First-principles data

OH adsorbed on bare TaC(100), coverage 0.78 per nm², intact
functional: vdW-DF2
shortest interfacial O-Ta bond, adsorbate O to substrate Ta: 1.96 Å